HSE06 hybrid DFT predicts that electrons in DyCuGe (P6_3mc) has a thermoelectric power (TEP) at 300 K with doping of 1e+18 per cubic centimetre of -18 uV/K, a thermoelectric power (TEP) at 300 K with doping of 1e+19 per cubic centimetre of -19 uV/K, a thermoelectric power (TEP) at 300 K with doping of 1e+20 per cubic centimetre of -19 uV/K and a thermoelectric power (TEP) at 300 K with doping of 1e+21 per cubic centimetre of -16 uV/K.
r2SCAN + SOC predicts that electrons in Li2O2 (P-6m2) has a thermoelectric power (TEP) at 300 K with doping of 1e+18 per cubic centimetre of -559 uV/K, a thermoelectric power (TEP) at 300 K with doping of 1e+19 per cubic centimetre of -362 uV/K, a thermoelectric power (TEP) at 300 K with doping of 1e+20 per cubic centimetre of -178 uV/K and a thermoelectric power (TEP) at 300 K with doping of 1e+21 per cubic centimetre of -61 uV/K.
r2SCAN + SOC gives holes in Sr2ScGaO5 (Ima2) a thermoelectric power (TEP) at 300 K with doping of 1e+18 per cubic centimetre of 575 uV/K, a thermoelectric power (TEP) at 300 K with doping of 1e+19 per cubic centimetre of 377 uV/K, a thermoelectric power (TEP) at 300 K with doping of 1e+20 per cubic centimetre of 186 uV/K and a thermoelectric power (TEP) at 300 K with doping of 1e+21 per cubic centimetre of 64 uV/K.
HSE06 + SOC gives electrons in La4N2Te2Se (C2/m) a thermoelectric power (TEP) at 300 K with doping of 1e+18 per cubic centimetre of -563 uV/K, a thermoelectric power (TEP) at 300 K with doping of 1e+19 per cubic centimetre of -366 uV/K, a thermoelectric power (TEP) at 300 K with doping of 1e+20 per cubic centimetre of -175 uV/K and a thermoelectric power (TEP) at 300 K with doping of 1e+21 per cubic centimetre of -31 uV/K.
r2SCAN + SOC gives holes in double perovskite Ba2DySbO6 a thermoelectric power (TEP) at 300 K with doping of 1e+18 per cubic centimetre of 750 uV/K, a thermoelectric power (TEP) at 300 K with doping of 1e+19 per cubic centimetre of 552 uV/K, a thermoelectric power (TEP) at 300 K with doping of 1e+20 per cubic centimetre of 355 uV/K and a thermoelectric power (TEP) at 300 K with doping of 1e+21 per cubic centimetre of 167 uV/K.
HSE06 + SOC predicts that electrons in Ba2Bi2O2S3 (C2/m) has a thermoelectric power (TEP) at 300 K with doping of 1e+18 per cubic centimetre of -587 uV/K, a thermoelectric power (TEP) at 300 K with doping of 1e+19 per cubic centimetre of -390 uV/K, a thermoelectric power (TEP) at 300 K with doping of 1e+20 per cubic centimetre of -200 uV/K and a thermoelectric power (TEP) at 300 K with doping of 1e+21 per cubic centimetre of -30 uV/K.
HSE06 hybrid DFT gives electrons in beta-GeS2 (P2_1/c) a thermoelectric power (TEP) at 300 K with doping of 1e+18 per cubic centimetre of -540 uV/K, a thermoelectric power (TEP) at 300 K with doping of 1e+19 per cubic centimetre of -343 uV/K, a thermoelectric power (TEP) at 300 K with doping of 1e+20 per cubic centimetre of -154 uV/K and a thermoelectric power (TEP) at 300 K with doping of 1e+21 per cubic centimetre of -7 uV/K.
r2SCAN + SOC gives electrons in Ti(SeO3)2 (P2_1/c) a thermoelectric power (TEP) at 300 K with doping of 1e+18 per cubic centimetre of -673 uV/K, a thermoelectric power (TEP) at 300 K with doping of 1e+19 per cubic centimetre of -475 uV/K, a thermoelectric power (TEP) at 300 K with doping of 1e+20 per cubic centimetre of -286 uV/K and a thermoelectric power (TEP) at 300 K with doping of 1e+21 per cubic centimetre of -124 uV/K.